Simulation summary

With r²SCAN, from the Fermi surface, we obtain for cubic SrNbO3 an average unscreened plasma frequency of 4.83 eV.